r2SCAN meta-GGA gives ZrCo6Ga6 (Immm) a rigidity modulus of 86.2 GPa, a tensile modulus of 217 GPa, a Poisson's ratio ν of 0.26, a density of 8.26 g/cm³, an incompressibility K of 152 GPa and a universal elastic anisotropy index of 0.23.
r²SCAN+rVV10 predicts that Ni2VS3 (No. 11) has a rigidity modulus of 26.4 GPa, a tensile modulus of 65.9 GPa, a Poisson's ratio ν of 0.25, a density of 4.55 g/cm³, an incompressibility K of 35.2 GPa and a universal elastic anisotropy index of 5.5.
r2SCAN meta-GGA gives CaY3Pt8 (No. 156) a rigidity modulus of 50.7 GPa, a tensile modulus of 138 GPa, a Poisson's ratio ν of 0.36, a density of 13.8 g/cm³, an incompressibility K of 168 GPa and a universal elastic anisotropy index of 1.5.
r2SCAN meta-GGA gives LaAlWO6 (P312) a rigidity modulus of 59.0 GPa, a tensile modulus of 157 GPa, a Poisson's ratio ν of 0.33, a density of 6.43 g/cm³, an incompressibility K of 149 GPa and a universal elastic anisotropy index of 1.4.
r2SCAN meta-GGA predicts that Ta6Nb5Rh (No. 71) has a rigidity modulus of 56.4 GPa, a tensile modulus of 155 GPa, a Poisson's ratio ν of 0.37, a density of 13 g/cm³, an incompressibility K of 199 GPa and a universal elastic anisotropy index of 0.16.
r²SCAN+U predicts that BaCr(PO4)2 (No. 147) has a rigidity modulus of 34.4 GPa, a tensile modulus of 86.6 GPa, a Poisson's ratio ν of 0.26, a density of 4.09 g/cm³, an incompressibility K of 59.6 GPa and a universal elastic anisotropy index of 1.0.
r2SCAN meta-GGA gives Ba2CuGeSi2 (Fmmm) a rigidity modulus of 42.4 GPa, a tensile modulus of 102 GPa, a Poisson's ratio ν of 0.20, a density of 5.02 g/cm³, an incompressibility K of 56.0 GPa and a universal elastic anisotropy index of 0.17.
r2SCAN meta-GGA predicts that Nd4Mg3Co2 (No. 10) has a rigidity modulus of 19.7 GPa, a tensile modulus of 51.0 GPa, a Poisson's ratio ν of 0.29, a density of 5.45 g/cm³, an incompressibility K of 40.5 GPa and a universal elastic anisotropy index of 1.2.
r2SCAN meta-GGA gives Cr3Mn3P2 (C2) a rigidity modulus of 63.0 GPa, a tensile modulus of 147 GPa, a Poisson's ratio ν of 0.17, a density of 5.98 g/cm³, an incompressibility K of 72.1 GPa and a universal elastic anisotropy index of 0.39.
r2SCAN meta-GGA predicts that W2RhIr5 (Amm2) has a rigidity modulus of 199 GPa, a tensile modulus of 507 GPa, a Poisson's ratio ν of 0.27, a density of 20.7 g/cm³, an incompressibility K of 370 GPa and a universal elastic anisotropy index of 0.08.
r2SCAN meta-GGA predicts that Ba2MgGa3Sn4 (No. 115) has a rigidity modulus of 20.6 GPa, a tensile modulus of 53.6 GPa, a Poisson's ratio ν of 0.30, a density of 5.86 g/cm³, an incompressibility K of 44.2 GPa and a universal elastic anisotropy index of 0.55.
r2SCAN meta-GGA predicts that Y6ScIn2 (No. 12) has a rigidity modulus of 28.3 GPa, a tensile modulus of 71.4 GPa, a Poisson's ratio ν of 0.26, a density of 5.07 g/cm³, an incompressibility K of 50.2 GPa and a universal elastic anisotropy index of 0.60.
r²SCAN+U gives MgFeF4 (No. 65) a rigidity modulus of 38.9 GPa, a tensile modulus of 104 GPa, a Poisson's ratio ν of 0.34, a density of 3.73 g/cm³, an incompressibility K of 108 GPa and a universal elastic anisotropy index of 2.1.
r2SCAN meta-GGA predicts that YAu3Al7 (No. 167) has a rigidity modulus of 69.9 GPa, a tensile modulus of 174 GPa, a Poisson's ratio ν of 0.24, a density of 7.35 g/cm³, an incompressibility K of 113 GPa and a universal elastic anisotropy index of 0.22.
r2SCAN meta-GGA gives Y2MgRu3 (No. 194) a rigidity modulus of 24.2 GPa, a tensile modulus of 68.2 GPa, a Poisson's ratio ν of 0.41, a density of 7.49 g/cm³, an incompressibility K of 122 GPa and a universal elastic anisotropy index of 2.5.
r2SCAN meta-GGA gives Sr8Mg (No. 139) a rigidity modulus of 7.5 GPa, a tensile modulus of 18.9 GPa, a Poisson's ratio ν of 0.26, a density of 2.59 g/cm³, an incompressibility K of 12.9 GPa and a universal elastic anisotropy index of 2.9.